DFT results

- clean Al(111), ordered monolayer of the phosphonic acid C12H27O3P (R-PO(OH)2 → RPO3H* + ½ H2, R = dodecyl), surface density 4.15 molecules per nm², 2 in each cell: optB88-vdW on rev-vdW-DF2 geometries (remark: not checked against measurements; noisy by about 0.05 eV) φ (uncoated substrate) 4.21 eV
- bare Cu(110), ordered monolayer of the carboxylic acid C7H6O2 (R-COOH → RCOO* + ½ H2, R = phenyl), 3.72 molecules per nm², 1 per cell: optB88-vdW on rev-vdW-DF2 geometries (remark: not checked against measurements; noisy by about 0.05 eV) φ (uncoated substrate) 4.75 eV